{"compound": "silicon nitride cluster Si(NH₂)₃-NH₂, first transition state of aqueous Si-N bond cleavage by water", "system": "6 further explicit waters, in pure water, associative path; at this point: Si-O forms", "method": "B3LYP-D4/C-PCM", "length of the Si–N bond to the leaving group [angstrom]": 1.722, "imag. freq. (abs. value) [cm⁻¹]": 129, "r(Si–O, forming) [angstrom]": 2.606, "angle between the forming bond and the leaving-group bond [deg]": 76}
{"compound": "TS1 of Si(NH₂)(OH)₂-NH₂ + H2O (silicon nitride cluster model, Si–N cleavage, NH₃-assisted, aq.)", "system": "3 further explicit waters, etchant at 1 mol/L, associative path; at this point: Si-O forms and H transfer", "method": "B3LYP-D4/C-PCM", "length of the Si–N bond to the leaving group [angstrom]": 1.913, "imag. freq. (abs. value) [cm⁻¹]": 156, "r(Si–O, forming) [angstrom]": 2.326, "angle between the forming bond and the leaving-group bond [deg]": 172}
{"compound": "second saddle point on the hydrolysis pathway of the Si-N bond of Si(NH₂)₂(OH)-NHSiH₃, a Si3N4 cluster model, in water", "system": "2 further explicit waters, in pure water, associative path; at this point: H transfer", "method": "B3LYP-D4/C-PCM", "length of the Si–N bond to the leaving group [angstrom]": 1.930, "imag. freq. (abs. value) [cm⁻¹]": 894}
{"compound": "Int-1 of aqueous hydrolysis of Si–N in the SiCN model cluster Si(CH₃)(OH)₂–NHSiH₃, with NH₃ as helper", "system": "3 further explicit waters, etchant at 1 mol/L, associative path; at this point: adduct", "method": "B3LYP-D4/C-PCM", "length of the Si–N bond to the leaving group [angstrom]": 1.772}
{"compound": "TS2 for Si–N bond cleavage in Si(NH₂)₃-NHBH₂ (SiBN cluster model) by aqueous HF₂⁻", "system": "3 further explicit waters, etchant at 1 mol/L, associative path; at this point: Si-N breaks and H transfer", "method": "B3LYP-D4/C-PCM", "length of the Si–N bond to the leaving group [angstrom]": 1.995, "imag. freq. (abs. value) [cm⁻¹]": 617}
{"compound": "fourth transition state in the aqueous cleavage of the Si-N bond of Si(OH)3-NHSiH3 (a cluster model of silicon nitride) by F⁻", "system": "6 further explicit waters, etchant at 1 mol/L, associative path; at this point: Si-N breaks", "method": "B3LYP-D4/C-PCM", "length of the Si–N bond to the leaving group [angstrom]": 2.344, "imag. freq. (abs. value) [cm⁻¹]": 180}